cubic ZrPtCu$_4$ (space group F$\bar{4}$3m) was studied in r2SCAN+rVV10, where its density equals 11.28 g/cm³, its energy above competing phases equals -39 meV/atom, its cohesive energy equals 5.21 eV/atom and its states at Fermi level equals 0.24 per eV per atom.
Within r²SCAN, orthorhombic Rb$_2$AgAsS$_4$ (space group Fddd) is found to have a density of 3.26 g/cm³ and a cohesive energy of 3.07 eV/atom.
rhombohedral NbW$_4$ (space group R$\bar{3}$m) was studied in r²SCAN, where its density equals 16.93 g/cm³, its energy above competing phases equals 2 meV/atom, its cohesive energy equals 7.71 eV/atom and its states at Fermi level equals 0.37 per eV per atom.
Within r2SCAN+rVV10, cubic tantalum carbide is found to have a density of 14.50 g/cm³, a cohesive energy of 8.75 eV/atom and a states at Fermi level of 0.297 per eV per atom. In experiments on TaC (Fm-3m), the density is 14800 kg/m³ (rock salt) and the cohesive energy is 8.46 eV per atom (NaCl type).
triclinic LaCuW$_2$O$_8$ (space group P$\bar{1}$) was studied in r²SCAN, where its density equals 7.10 g/cm³, its energy above competing phases equals 13 meV/atom and its cohesive energy equals 6.34 eV/atom.
orthorhombic MgHgSe$_2$ (space group Pmn2$_1$) was studied in r²SCAN, where its density equals 5.73 g/cm³, its energy above competing phases equals 16 meV/atom and its cohesive energy equals 2.66 eV/atom.
Within r²SCAN, tetragonal Tm$_2$MgGe$_2$ (space group P4/mbm) is found to have a density of 7.90 g/cm³, an energy above competing phases of -24 meV/atom and a states at Fermi level of 0.24 per eV per atom.
Within r2SCAN+rVV10, HfTe5 (space group Cmcm) is found to have a density of 6.72 g/cm³, an energy above competing phases of -13 meV/atom, a cohesive energy of 3.70 eV/atom and a states at Fermi level of 0.04 per eV per atom. In the lab, it shows a density of 6.858 g/cm³ (X-ray lattice constants).
Within r2SCAN+rVV10, orthorhombic AgAlSeS (space group I2$_1$2$_1$2$_1$) is found to have a density of 4.53 g/cm³ and a cohesive energy of 3.97 eV/atom.
Within r2SCAN+rVV10, orthorhombic Zn$_2$AsN$_3$ (space group Cmc2$_1$) is found to have a density of 6.02 g/cm³, an energy above competing phases of -41 meV/atom and a cohesive energy of 3.62 eV/atom.
Within r²SCAN, monoclinic Sc$_6$S$_5$ (space group C2/m) is found to have a density of 3.48 g/cm³, an energy above competing phases of 4 meV/atom, a cohesive energy of 5.47 eV/atom and a states at Fermi level of 0.44 per eV per atom.
CrV2O5 (space group Cc) was studied in r2SCAN+U, where its density equals 4.78 g/cm³ and its energy above competing phases equals -4 meV/atom.
Within r2SCAN+rVV10, trigonal lithium zirconium nitride (Li$_2$ZrN$_2$) (space group P$\bar{3}$m1) is found to have a density of 4.39 g/cm³, an energy above competing phases of -115 meV/atom and a cohesive energy of 5.11 eV/atom.
Within r2SCAN+rVV10, monoclinic Ag$_2$HfTe$_3$ (space group C2/m) is found to have a density of 7.80 g/cm³, an energy above competing phases of 22 meV/atom and a cohesive energy of 3.92 eV/atom.
Within r²SCAN, orthorhombic Sr$_2$Cu$_3$Ge$_5$ (space group Ibam) is found to have a density of 6.36 g/cm³, an energy above competing phases of 35 meV/atom, a cohesive energy of 3.82 eV/atom and a states at Fermi level of 0.27 per eV per atom.
SrCaAg (space group C2/m) was studied in r²SCAN, where its density equals 3.67 g/cm³, its energy above competing phases equals 13 meV/atom, its cohesive energy equals 2.45 eV/atom and its states at Fermi level equals 0.69 per eV per atom.
NbCr11Si24 (space group F222) was studied in r2SCANh, where its density equals 5.27 g/cm³ and its energy above competing phases equals 61 meV/atom.
Within r²SCAN, orthorhombic Cu$_2$ZnSiSe$_2$S$_2$ (space group Pmn2$_1$) is found to have a density of 4.72 g/cm³, an energy above competing phases of -1 meV/atom and a cohesive energy of 3.69 eV/atom.
trigonal HfTeSe (space group P3m1) was studied in r2SCAN+rVV10, where its density equals 7.59 g/cm³, its energy above competing phases equals 8 meV/atom, its cohesive energy equals 5.22 eV/atom and its states at Fermi level equals 0.04 per eV per atom.
Within r2SCAN+rVV10, tetragonal CaCdBi$_2$ (space group P4/nmm) is found to have a density of 8.23 g/cm³, an energy above competing phases of 2 meV/atom, a cohesive energy of 2.66 eV/atom and a states at Fermi level of 0.23 per eV per atom.
orthorhombic SrPd$_3$O$_6$ (space group Cmmm) was studied in r²SCAN, where its density equals 6.89 g/cm³, its energy above competing phases equals -2 meV/atom and its cohesive energy equals 4.21 eV/atom.
triclinic Cu$_2$GaAlSeS$_3$ (space group P1) was studied in r²SCAN, where its density equals 4.31 g/cm³, its energy above competing phases equals 17 meV/atom and its cohesive energy equals 3.99 eV/atom.
Within r²SCAN, tetragonal Al$_2$SiS (space group I$\bar{4}$2d) is found to have a density of 2.20 g/cm³, an energy above competing phases of 78 meV/atom and a cohesive energy of 4.14 eV/atom.
Within r²SCAN, orthorhombic diruthenium phosphide (Ru$_2$P) (space group Pnma) is found to have a density of 9.82 g/cm³, an energy above competing phases of 20 meV/atom, a cohesive energy of 5.76 eV/atom and a states at Fermi level of 0.68 per eV per atom. When it is measured, the density is 9.855 g/cm³ (x-ray).